{"compound": "IGZO (InGaZnO4)", "space_group": "P2/m", "system": "defect pair of nitrogen substituting for oxygen and an indium vacancy (NO–VIn), Ga and Zn ordered in rows, charge +2, C1 symmetry, local vibrational mode: the highest of 3", "method": "r2SCAN", "remark": "its lab check passed, but had no case like this", "harmonic wavenumber shift Δν for ¹⁵N-for-¹⁴N substitution at the defect's nitrogen atom [1/cm]": -22.4}
{"compound": "silicon-I", "system": "defect pair of substitutional selenium and a hydrogen interstitial defect (Se_Si–H_i), charge 0, C3v symmetry, local vibrational mode: the highest of 2, mainly a stretch of Si-H", "method": "r2SCAN", "remark": "a nearby empty level may soften the modes too much", "deuterium isotopic shift Δν in the harmonic approximation (D substituted for the defect H) [1/cm]": -549.7, "H/D wavenumber ratio in the harmonic approximation on deuteration of the defect": 1.394, "isotopic shift Δν in the harmonic approximation (³⁰Si relative to ²⁸Si at a site 1.52 Å from the H of the defect) [1/cm]": -1.8}